Simulation summary

| crystal | symmetry | case | theory | WF [eV] |
|---|---|---|---|---|
| PtCu(101) surface | P4/mmm, No. 123 | - | GGA-PBE | 5.25 |
| cubic Heusler LuPt2In(110) surface | - | - | r²SCAN | 3.99 |
| TiPtIn(100) surface | F-43m, No. 216 | - | r2SCAN+rVV10 | 4.09 |
| YPdGe2(103) surface | Immm, No. 71 | - | r²SCAN | 4.02 |
| ScPd2Hg | Fm-3m | (110) surface | r2SCAN+rVV10 | 4.21 |
| Ti2In2N(0001) surface | P-3m1, No. 164 | - | r2SCAN+rVV10 | 4.17 |
| LaRh2Si2(116) surface | I4/mmm, No. 139 | - | r²SCAN | 3.62 |
| RaPdTl | C2/m | (10-1) surface | r²SCAN | 2.21 |
| ThCr2Si2-type BaRu2As2 | I4/mmm | (001) surface | GGA-PBE | 1.39 |
| CsY3Te4(0001) surface | R-3m, No. 166 | - | GGA-PBE | 1.62 |
| Ba3BiO | Pm-3m | (211) surface | r2SCAN+rVV10 | 2.40 |
| YPt | Pm-3m | (111) surface | GGA-PBE | 3.24 |